DFT results

At the transition-state theory on HSE06-D3(BJ)//r2SCAN+rVV10 level, the reaction OH* + EtOH → OEt* + H2O (EtOH = ethanol) on methylated amorphous SiO2 (a model of SiOCH), with 2.8 Si-CH3 and 1.4 OH per nm² (1.45 nm² cell, gas at 10 Pa) (remark: r2SCAN+rVV10 missed its lab check on sticking probabilities; one patch of a glass that a learned potential made; the slab may have a lower form; with estimated vibrations) shows a log10 of the net rate per site in s⁻¹, ignoring competing reactions (150 °C) of -7.2, a log10 of the net rate per site in s⁻¹, ignoring competing reactions (250 °C) of -5.9, a log10 of the net rate per site in s⁻¹, ignoring competing reactions (350 °C) of -5.0 and a log10 of the net rate per site in s⁻¹, ignoring competing reactions (450 °C) of -4.4.